First-principles data

Crystal  Symmetry  Functional  Remark  Mean distance from the Mn site to its 4 nearest neighbours [Å]
AgMnAsS3  Cc  DFT (PBE)  not the ground state  2.424